HSE06 gives the hafnium-vacancy pair (HfAl–VO) in corundum (Al2O3) (charge -1, spin 1, about C1 symmetry, nucleus: Al with 5 O at 1.83 to 2.07 Å, 2.65 Å from the atom with the most spin, mean of 2 alike) (remark: the ground state is unsure) a ²⁷Al C_Q of -8.96 MHz, an EFG asymmetry (V_xx − V_yy)/V_zz of 0.33, a N↑ − N↓ in the atom's Voronoi cell of 0.192 electrons, a site-projected net spin of s character (PAW sphere) of 0.033 electrons, a p-orbital spin population in the atom's PAW sphere of 0.036 electrons and a N_d↑ − N_d↓ in the atom's PAW sphere of 0.014 electrons.

HSE06 gives vanadium incorporated on the aluminum sublattice in wurtzite AlN (charge -1, spin 3/2, about C1 symmetry, nucleus: Al with 4 N at 1.84 to 1.91 Å, 3.14 Å from the atom with the most spin) a ²⁷Al C_Q of -4.79 MHz, an EFG asymmetry (V_xx − V_yy)/V_zz of 0.60, a N↑ − N↓ in the atom's Voronoi cell of 0.011 electrons, a site-projected net spin of s character (PAW sphere) of 0.002 electrons, a p-orbital spin population in the atom's PAW sphere of 0.003 electrons and a N_d↑ − N_d↓ in the atom's PAW sphere of 0.002 electrons.